Computed values

the aqueous cleavage of the Si-H bond of Si(GeH3)2F-H (a cluster model of SiGe) by HF, 3 further explicit waters, etchant at 1 mol/L, associative path / LC-ωPBE-D3(BJ)/SMD//B3LYP-D4 (remark: this method missed its lab check) / Gibbs energy change ΔG for forming the prereaction complex from the separated reactants at 25 °C 26.7 kJ mol⁻¹ / ΔG at 25 °C from the separated reactants to the first transition state (Si–F bond formation with hydrogen transfer) 28.1 kJ mol⁻¹ / G_rel of the intermediate (adduct, 25 °C, separated reactants as reference) 26.3 kJ mol⁻¹ / ΔG(TS2, Si–H cleavage + H transfer) vs. separated reactants at 25 °C 67.2 kJ mol⁻¹ / product-complex free energy at 25 °C, referenced to the free reactants -51.2 kJ mol⁻¹
aqueous cleavage of the Si-O bond of SiF2-O in the ring SiF2O(SiH2O)4 (a cluster model of SiO2) by acid hydrolysis with H3O⁺, 3 further explicit waters, etchant at 1 mol/L, associative path / r2SCAN-D4/SMD//B3LYP-D4 (remark: this method missed its lab check; probably too high, as the hydronium must stay beside the bond) / Gibbs energy change ΔG for forming the prereaction complex from the separated reactants at 25 °C 36.1 kJ mol⁻¹ / Gibbs free energy change at 25 °C from the separated reactants to transition state 1 (Si-O bond-forming step) 66.7 kJ mol⁻¹ / Gibbs free energy of the first intermediate (adduct) relative to the separated reactants at 25 °C 55.5 kJ mol⁻¹ / ΔG‡(TS2, H transfer) measured from the separated reactants at 25 °C 68.0 kJ mol⁻¹ / free energy of intermediate 2 (an adduct) with respect to the isolated reactants at 25 °C 69.1 kJ mol⁻¹ / G(TS3, H transfer) − G(isolated reactants) at 25 °C 71.6 kJ mol⁻¹
the aqueous cleavage of the Si-O bond of Si(NHSiH3)(OSiH3)(OH)-OSiH3 (a cluster model of silicon oxynitride) by water (helped by H3PO4), 3 further explicit waters, etchant at 1 mol/L, associative path / PBE0-D3(BJ)/SMD//B3LYP-D4 (remark: this method missed its lab check) / Gibbs energy change ΔG for forming the prereaction complex from the separated reactants at 25 °C 26.3 kJ mol⁻¹ / Gibbs free energy change at 25 °C from the separated reactants to transition state 1 (Si-O bond-forming step) 62.7 kJ mol⁻¹ / Gibbs free energy of the first intermediate (adduct) relative to the separated reactants at 25 °C 50.2 kJ mol⁻¹ / free energy at 25 °C of the second activated complex (2 hydrogen transfers) relative to the sum of the individual reactant free energies 47.3 kJ mol⁻¹ / free energy of intermediate 2 (an adduct) with respect to the isolated reactants at 25 °C 32.8 kJ mol⁻¹ / free energy of the third transition state (2 hydrogen transfers) relative to the isolated reactants at 25 °C 74.8 kJ mol⁻¹
Sn silicate Sn-O scission by OH⁻ (Sn(OH)3-OSi(OH)3 cluster, aqueous phase), 3 further explicit waters, etchant at 1 mol/L, hydrolysis / ωB97M-V/SMD//B3LYP-D4 (remark: this method missed its lab check; includes the metal's uptake of water; the metal may hold too few waters; forms with a further bridge, which can be much lower, were left out) / Gibbs energy change ΔG for forming the prereaction complex from the separated reactants at 25 °C -103.1 kJ mol⁻¹ / product-complex free energy at 25 °C, referenced to the free reactants -81.7 kJ mol⁻¹
the aqueous cleavage of the Si-Si bond of Si(OH)-Si under the dimer of a nine-atom cage cut from Si(100) and capped with H (a cluster model of silicon) by HF2⁻, 3 further explicit waters, etchant at 1 mol/L, associative path / LC-ωPBE-D3(BJ)/SMD//B3LYP-D4 (remark: this method missed its lab check) / Gibbs energy change ΔG for forming the prereaction complex from the separated reactants at 25 °C 26.1 kJ mol⁻¹ / Gibbs free energy of the first transition state (Si-F bond formation and 2 H transfers) relative to the separated reactants at 25 °C 57.3 kJ mol⁻¹ / Gibbs free energy of the first intermediate (adduct) relative to the separated reactants at 25 °C 44.0 kJ mol⁻¹ / G_rel of the second TS (Si–Si bond rupture, 25 °C, zero at the isolated reactants) 81.5 kJ mol⁻¹ / free energy of intermediate 2, with the bond cleaved and a new group on the centre, relative to the isolated reactants at 25 °C 74.8 kJ mol⁻¹ / free energy of the third transition state (3 hydrogen transfers) relative to the isolated reactants at 25 °C 75.5 kJ mol⁻¹
the aqueous cleavage of the Ge-Ge bond of Ge(GeH3)(OH)2-GeH3 (a cluster model of germanium) by NH2O⁻, 3 further explicit waters, etchant at 1 mol/L, associative path / ωB97M-V/C-PCM//B3LYP-D4 (remark: this method missed its lab check) / Gibbs energy change ΔG for forming the prereaction complex from the separated reactants at 25 °C -16.2 kJ mol⁻¹ / Gibbs free energy of the first intermediate (adduct) relative to the separated reactants at 25 °C -4.7 kJ mol⁻¹ / G_rel of the second TS (Ge–Ge bond rupture, 25 °C, zero at the isolated reactants) 37.3 kJ mol⁻¹ / free energy of intermediate 2, with the bond cleaved and a new group on the centre, relative to the isolated reactants at 25 °C 30.8 kJ mol⁻¹ / G(TS3, H transfer) − G(isolated reactants) at 25 °C 51.2 kJ mol⁻¹ / product-complex free energy at 25 °C, referenced to the free reactants -10.7 kJ mol⁻¹
rupture of the Si–N linkage of Si(OH)3–NHSiH3 (a molecular model of silicon nitride) on reaction with the F⁻ ion in water, no further explicit waters, etchant at 1 mol/L, associative path / PBE0-D3(BJ)/SMD//B3LYP-D4 (remark: this method missed its lab check; with so few waters the separated reactants lie too high, so the etchant seems too reactive) / Gibbs energy change ΔG for forming the prereaction complex from the separated reactants at 25 °C -41.3 kJ mol⁻¹ / Gibbs free energy change at 25 °C from the separated reactants to transition state 1 (Si-F bond-forming step) -13.8 kJ mol⁻¹ / G_rel of the intermediate (adduct, 25 °C, separated reactants as reference) -43.1 kJ mol⁻¹ / Gibbs free energy of TS2 (Si–N bond cleavage with H transfer) relative to the separated reactants at 25 °C 27.6 kJ mol⁻¹ / product-complex free energy at 25 °C, referenced to the free reactants -52.6 kJ mol⁻¹
breaking of the Al-O bond in [Al(OH)3-OSi(OH)3]⁻ (a model cluster for aluminum silicate) by HF in aqueous solution, 3 further explicit waters, etchant at 1 mol/L, a path on which the metal first binds the new group / ωB97M-V/SMD//B3LYP-D4 (remark: this method missed its lab check; includes the metal's uptake of water; the metal may hold too few waters; forms with a further bridge, which can be much lower, were left out) / Gibbs energy change ΔG for forming the prereaction complex from the separated reactants at 25 °C -4.3 kJ mol⁻¹ / Gibbs free energy change at 25 °C from the separated reactants to transition state 1 (Al-F bond-forming step) 27.6 kJ mol⁻¹ / free energy of intermediate 1 (bond not yet cleaved, new ligand other than water bound to the metal) at 25 °C with respect to the separated reactants -40.4 kJ mol⁻¹ / free energy at 25 °C of the second activated complex (2 hydrogen transfers) relative to the sum of the individual reactant free energies 27.2 kJ mol⁻¹ / Gibbs free energy of the second intermediate (bond intact, new non-water ligand on the metal) relative to the separated reactants at 25 °C 2.9 kJ mol⁻¹ / product-complex free energy at 25 °C, referenced to the free reactants -17.4 kJ mol⁻¹